{"compound": "amorphous phase of In-Ga-Zn-O with 2:1:1 cation stoichiometry", "system": "O atom (bonded to 3 In and 1 Ga at 1.88 to 2.65 Å), non-defective cell, melt-quench realization 6", "method": "LAK on r2SCAN geometries", "remark": "such values missed their lab check; a learned potential made the glass", "¹⁷O NMR quadrupolar coupling parameter C_Q [MHz]": 2.57}
{"compound": "short-circuited Ru(0001)/wurtzite AlN(0001)/Ru(0001) capacitor", "system": "8 cation planes thick, hcp Ru strained to fit the film, abrupt single-domain model", "method": "r2SCAN+rVV10", "remark": "the same calculation in HSE06 missed its lab check; sensitive to the k-mesh", "φ_Bn at the interface where P points from the electrode into the film [eV]": 3.04, "E_C − E_F at the interface that the polarisation points towards [eV]": 3.19, "hole barrier Φ_h at the interface with negative bound polarization charge [eV]": 1.89, "Φ_p (P pointing toward the interface) [eV]": 1.74}